At the DFT-r2SCAN level, the (110) surface of zinc-blende CdS (F-43m) (ending in CdS over CdS, from the bulk band edges) shows an ionization potential (IP) of 6.26 eV. In experiments on CdS (phase not stated), the ionisation energy is 6.7 eV (single crystal, (110) face, 1x1 surface).

According to DFT-r2SCAN, a (010)-oriented BaCaCoN2 surface (C2/m) (BaCaCoN2 termination above BaCaCoN2, from the bulk band edges) has an ionization potential (IP) of 2.81 eV.

At the DFT-r2SCAN level, a (010)-oriented Ca5Al2Si3O14 surface (C2/c) (2 O (out of 8 O) termination above 6 O (out of 8 O) and Ca, from the bulk band edges) shows an ionization potential (IP) of 6.04 eV.

According to DFT-r2SCAN, the (110) surface of Bi3GaO6 (Cmc21) (ending in O over Bi, O and Ga, from the bulk band edges) has an ionization potential (IP) of 5.71 eV.

According to DFT-HSE06, a (21-30)-oriented YInO3 surface (P63cm) (In0.5O (out of YInO3) termination above a half-occupied layer of O, YIn0.5O (out of YInO), a half-occupied layer of O and YInO3, from the bulk band edges) has an ionization potential (IP) of 6.51 eV.

According to r2SCAN+rVV10, a (10-10)-oriented Ca3As2 surface (P-3m1) (a half-occupied layer of Ca termination above CaAs, from the bulk band edges) has an ionization potential (IP) of 3.30 eV.

According to DFT-r2SCAN, the (10-1) surface of RbSO2F (P21/m) (ending in S over 2 O, from the bulk band edges) has an ionization potential (IP) of 6.73 eV.

According to DFT-r2SCAN, a (01-13)-oriented Ca3Cu2Zn2P4 surface (P-3m1) (Zn termination above P, from the bulk band edges) has an ionization potential (IP) of 3.19 eV.